BaLaCuSe3 (space group Cmcm); r2SCAN+rVV10; NN Cu–Se separation: 2.46 Å; NN La–Se separation: 2.94 Å; NN Ba–Se separation: 3.25 Å
Ca2PtAlO6 (space group P21/c), at 600 K; r²SCAN; median mean free path of heat carriers: 22 nm; median speed of heat-carrying phonons: 3.6 km s⁻¹; thermal-conductivity-weighted median phonon lifetime: 5.4 ps